Calculated properties

DFT (r2SCAN) gives Ti₄Co₃Ni (Amm2) (remark: doubtful: the cell and its end members may not have kept one structure) a mixing energy relative to TiCo and TiNi in the Cmcm structure of 17.58 meV per atom.
mBEEF predicts that Ti₂CoNi (Amm2) (remark: doubtful: it includes the strain energy of another functional's geometry) has a mixing energy relative to TiCo and TiNi in the Cmcm structure of 14.18 meV per atom.